Computed values

| formula | space group | case | functional | remark | result |
|---|---|---|---|---|---|
| ruthenium (Ru) | P6₃/mmc, #194 | cubic stacking band of 4 layers on (0001), both faces together | PBEsol on r²SCAN geometries | not checked against measurements | planar fault energy 1318 mJ/m² |
| indium arsenide (InAs) | F4̄3m, #216 | coherent twin boundary with (111) as the twin plane, a rotation twin | LDA on r²SCAN geometries | not checked against measurements | planar fault energy 17.1 mJ/m² |
| nickel monoaluminide (NiAl) | Pm3̄m, #221 | antiphase boundary with (110) as its boundary plane, with a shift of 1/2[1-11], after sliding sideways from the ideal structure, under 2% tensile biaxial strain in the plane | LDA on r²SCAN geometries | the same calculation in r2SCAN missed its lab check | planar fault energy 531 mJ/m² |
| RuGa | Pm3̄m, #221 | antiphase boundary with (112) as its boundary plane, with a shift of 1/2[11-1], after sliding sideways from the ideal structure | PBEsol on r²SCAN geometries | the same calculation in r2SCAN missed its lab check | planar fault energy 597 mJ/m² |
| gallium nitride (GaN) | P6₃mc, #186 | extrinsic stacking fault (ESF) on (0001) | PBEsol on r²SCAN geometries | not checked against measurements | planar fault energy 66.1 mJ/m² |
| indium antimonide (InSb) | F4̄3m, #216 | antiphase boundary with (110) as its boundary plane, after sliding sideways from the ideal structure, under 2% tensile biaxial strain in the plane | HSE06 on r²SCAN geometries | not checked against measurements; the cell has little or no gap | planar fault energy 210 mJ/m² |
| silicon (Si) | P6₃/mmc, #194 | cubic stacking band of 4 layers on (0001), both faces together | PBEsol on r²SCAN geometries | not checked against measurements | planar fault energy -107 mJ/m² |
| ruthenium monosilicide (RuSi) | Pm3̄m, #221 | antiphase boundary with (112) as its boundary plane, with a shift of 1/2[11-1], after sliding sideways from the ideal structure | r²SCAN | this method missed its lab check | planar fault energy 942 mJ/m² |
| indium nitride (InN) | P6₃mc, #186 | I2-type BSF on (0001), with 10×10²⁰ free holes per cm³ | PBEsol on r²SCAN geometries | not checked against measurements | planar fault energy 66.8 mJ/m² |
| zinc selenide (ZnSe) | F4̄3m, #216 | antiphase boundary with (110) as its boundary plane, after sliding sideways from the ideal structure, under 3% tensile strain along the plane's normal, counting the work against that constant stress | HSE06 on r²SCAN geometries | not checked against measurements | planar fault energy 1929 mJ/m² |
| zinc telluride (ZnTe) | F4̄3m, #216 | intrinsic-type stacking fault on the (111) plane, with 2×10²⁰ free holes per cm³ | HSE06 on r²SCAN geometries | not checked against measurements | planar fault energy 17.0 mJ/m² |
| the intrinsic stacking fault on (111) in a random fcc Ir0.75Rh0.25 alloy | - | without segregation | RPBE on r²SCAN geometries | the same calculation in r2SCAN missed its lab check | specific fault energy 317 mJ/m² |